DFT results

Mg3Ag [No. 194] by r²SCAN → formation enthalpy -0.11 eV/atom